DFT results

When PdFe2Te4 (C2/m) (spins 90° spiral) is calculated with PBEsol, the net magnetic moment μ is 0.00 μB per atom.

When LiAg2BiSe4 (I-4) is calculated with PBEsol, the V/N is 26.6 A^3/atom.